Calculations on the N$_\text{Si}$-N$_\text{Si}$ associate in c-Si (charge 0, D3d symmetry, local vibrational mode: the highest of 2, shared by the defect's N and N, 2-fold degenerate) with r2SCAN yield a fraction of the mode's kinetic energy on a Si atom 1.83 Å from the defect's N atom (5th largest fraction among 6 such atoms) of 0.03 and a fraction of the mode's kinetic energy on a Si atom 1.83 Å from the defect's N atom (6th largest fraction among 6 such atoms) of 0.03.
Calculations on the C$_\text{N}$-P$_\text{Si}$ associate in β-Si$_3$N$_4$ in #176 (charge 0, C1 symmetry, local vibrational mode: the 2nd highest of 2, mostly of atoms other than the defect's P and C, in a phonon gap) with r2SCAN yield a highest single-atom kinetic energy fraction of the mode among 3 N neighbors at 1.69 Å from the defect P atom of 0.52, a fraction of the mode's kinetic energy on an N atom 1.69 Å from the defect's P (2nd largest fraction among 3 such atoms) of 0.08, a squared amplitude of the normalized mass-weighted eigenvector on a Si atom close to the defect of 0.07, a kinetic energy distribution (KED) fraction for the P atom in the defect of 0.06 and a KE(N)/KE(mode) for N at 1.69 Å from defect P (3rd highest ratio of 3 such atoms) of 0.03.
Calculations on the Zr$_\text{Si}$-H$_\text{i}$ associate in alpha-quartz SiO$_2$ (charge -1, C1 symmetry, local vibrational mode: the highest of 4, mainly a stretch of Zr-H) with r2SCAN yield a kinetic energy distribution (KED) fraction for the H atom in the defect of 0.96 and an angle of the mode eigenvector to the crystallographic c axis at the defect's hydrogen atom of 67 degrees.
Calculations on N$_\text{i}$ in 4H-SiC (4H polytype, charge -1, C1 symmetry, local vibrational mode: the 2nd highest of 2) with r2SCAN (remark: may lie within the host's longitudinal optical band) yield a squared amplitude of the normalized mass-weighted eigenvector on a C atom 1.44 Å from the defect N of 0.37, a kinetic energy distribution (KED) fraction for the N atom in the defect of 0.24, a squared amplitude of the normalized mass-weighted eigenvector on a Si atom 1.64 Å from the defect N of 0.11, a squared amplitude of the normalized mass-weighted eigenvector on a C atom close to the defect of 0.09 and an angle of the mode eigenvector to the crystallographic c axis at the defect's nitrogen atom of 48 degrees.